## gaseous [(MgBr2)2]⁻, doublet, rearranged, anion of: magnesium dibromide dimer
ωB97X-D3(BJ) results
minimum stockholder (Hirshfeld) spin population at an individual Br atom: 0.00
highest Br Hirshfeld spin population: 0.04

## gaseous Ti(MeCp)Br3⁺, doublet, cation of: tribromo(methylcyclopentadienyl)titanium
ωB97X-D3(BJ) results
minimum stockholder (Hirshfeld) spin population at an individual Br atom: 0.02
highest Br Hirshfeld spin population: 0.20

## gaseous Ta(NtBu)Br3⁻, doublet, anion of: tribromo(tert-butylimido)tantalum
ωB97X-D3(BJ) results
minimum stockholder (Hirshfeld) spin population at an individual Br atom: 0.02
highest Br Hirshfeld spin population: 0.09

## gaseous GeHBr3⁺, doublet, cation of: tribromogermane
ωB97X-D3(BJ) results
minimum stockholder (Hirshfeld) spin population at an individual Br atom: -0.01
highest Br Hirshfeld spin population: 0.50

## gaseous CFBr3⁻, doublet, anion of: tribromofluoromethane
ωB97X-D3(BJ) results
minimum stockholder (Hirshfeld) spin population at an individual Br atom: 0.10
highest Br Hirshfeld spin population: 0.35

## gaseous SnMeBr3⁻, doublet, anion of: tribromo(methyl)tin
ωB97X-D3(BJ) results
minimum stockholder (Hirshfeld) spin population at an individual Br atom: 0.17
highest Br Hirshfeld spin population: 0.18

## gaseous CrOBr3, name: tribromooxochromium
ωB97X-D3(BJ) results
minimum stockholder (Hirshfeld) spin population at an individual Br atom: 0.02
highest Br Hirshfeld spin population: 0.06